Calculated properties

dhcp cobalt metal (10-10) surface, thickness t = 8.6 Å | DFT-LDA (remark: doubtful: it includes the strain energy of another functional's geometry) | specific surface energy 2.88 J/m²; vs lab value: Co (Fm-3m): mean surface energy = 2.282 J/m² (high temperature, near melting point)
ScInO3 (11-20) surface (space group R3c), thickness t = 10.7 Å | DFT-LDA | specific surface energy 1.58 J/m²
indium gallium zinc oxide (11-20) surface (space group R3m), thickness t = 6.6 Å | MACE-MPA-0+D3(BJ) (machine-learned potential) | specific surface energy 1.27 J/m²
Lu2YN3 (010) surface (space group Immm), thickness t = 4.8 Å | r2SCAN meta-GGA | specific surface energy 1.21 J/m²
TaNbAsP (space group P3m1), (11-20) surface, 5.1 Å film | MACE-MPA-0 (machine-learned potential) | specific surface energy 1.74 J/m²
Sc4CdPb (11-20) surface (space group P-6m2), thickness t = 10.0 Å | CHGNet 0.3.0 (machine-learned potential) | specific surface energy 0.61 J/m²
NbCoPb (110) surface (space group F-43m), thickness t = 10.6 Å | DFT (PBE) | specific surface energy 1.83 J/m²
VTaO4 (010) surface (space group Cmmm), thickness t = 10.0 Å | DFT (PBEsol) | specific surface energy 0.62 J/m²
KSb2 (010) surface (space group C2/m), thickness t = 6.3 Å | PBE+D3(BJ) (remark: doubtful: it includes the strain energy of another functional's geometry) | specific surface energy 0.42 J/m²
Pt2AuAg (010) surface (space group C2/m), thickness t = 4.2 Å | DFT-LDA (remark: doubtful: it includes the strain energy of another functional's geometry) | specific surface energy 2.30 J/m²
face-centered cubic elemental silver (001) surface, thickness t = 4.1 Å | SCC-DFTB (tight binding) | specific surface energy 1.22 J/m²; vs lab value: Ag (Fm-3m): mean surface energy = 1.14 J/m²
BAlN2 (010) surface (space group Pmn21), thickness t = 15.1 Å | DFT-LDA (remark: doubtful: it includes the strain energy of another functional's geometry) | specific surface energy 6.14 J/m²
Pt2Si (space group I4/mmm), (100) surface, 9.8 Å film | DFT (PBE) (remark: doubtful: it includes the strain energy of another functional's geometry) | specific surface energy 1.47 J/m²
AuCuGe2 (space group P-3m1), (10-10) surface, 13.7 Å film | DFT (PBEsol) (remark: doubtful: it includes the strain energy of another functional's geometry) | specific surface energy 0.79 J/m²
half-Heusler TaFeSb (space group F-43m), (110) surface, 10.4 Å film | LAK (remark: doubtful: it includes the strain energy of another functional's geometry) | specific surface energy 2.02 J/m²
KO3Br (space group R3m), (11-20) surface, 18.1 Å film | PET-OMat-S (machine-learned potential) | specific surface energy 0.09 J/m²
platinum ditelluride (10-10) surface (space group P-3m1), thickness t = 10.5 Å | MACE-MPA-0 (machine-learned potential) | specific surface energy 0.49 J/m²
NbPdSi (space group Pnma), (001) surface, 11.2 Å film | DFT (PBE) | specific surface energy 2.19 J/m²
rock-salt CaSe (space group Fm-3m), (110) surface, 8.3 Å film | DFT-LDA | specific surface energy 0.98 J/m²
Al2PAs (11-20) surface (space group R3m), thickness t = 5.9 Å | rSCAN (remark: doubtful: it includes the strain energy of another functional's geometry) | specific surface energy 0.99 J/m²
ZrVNi4 (100) surface (space group C2/m), thickness t = 3.9 Å | DFT-LDA (remark: doubtful: it includes the strain energy of another functional's geometry) | specific surface energy 2.89 J/m²
delafossite LaCuO2 (space group R-3m), (11-20) surface, 9.5 Å film | DFT (PBE) (remark: doubtful: it includes the strain energy of another functional's geometry) | specific surface energy 0.72 J/m²
brannerite-type cadmium metavanadate (010) surface, thickness t = 3.5 Å | DFT (PBEsol) | specific surface energy 0.56 J/m²
TiCo2Mn (110) surface (space group Fm-3m), thickness t = 8.0 Å | r2SCAN meta-GGA (remark: doubtful: it includes the strain energy of another functional's geometry) | specific surface energy 2.56 J/m²
AlSb (space group F-43m), (110) surface, 4.4 Å film | DFT (PBE) | specific surface energy 0.45 J/m²
Ge2BiSbTe5 (010) surface (space group Cm), thickness t = 6.2 Å | DFT (PBEsol) (remark: doubtful: it includes the strain energy of another functional's geometry) | specific surface energy 0.18 J/m²
Cu (space group Fm-3m), (001) surface, 3.6 Å film | DFT (PBE) (remark: doubtful: it includes the strain energy of another functional's geometry) | specific surface energy 1.47 J/m²; vs lab value: Cu (Fm-3m): mean surface energy = 1.65 J/m²
Li3Al2GaO6 (10-10) surface (space group P31m), thickness t = 9.3 Å | DFT (PBE) | specific surface energy 0.98 J/m²
germanium (0001) surface (space group P63/mmc), thickness t = 17.4 Å | WC (remark: doubtful: it includes the strain energy of another functional's geometry) | specific surface energy 0.46 J/m²; vs lab value: Ge (Fd-3m): surface energy = 1.06 J/m² ({111} implied)
beta-trisilicon tetranitride (0001) surface (space group P63/m), thickness t = 5.8 Å | optB88-vdW (remark: doubtful: it includes the strain energy of another functional's geometry) | specific surface energy 2.87 J/m²; vs lab value: Si3N4 (phase not stated): mean surface energy = 1.8 J/m² (clean powder surface)
YSc2In2N5 (010) surface (space group Immm), thickness t = 7.0 Å | PET-OMAD-S (machine-learned potential) | specific surface energy 0.99 J/m²
InBiGaAlSb4 (100) surface (space group I-4), thickness t = 9.6 Å | r2SCAN meta-GGA (remark: doubtful: it includes the strain energy of another functional's geometry) | specific surface energy 0.42 J/m²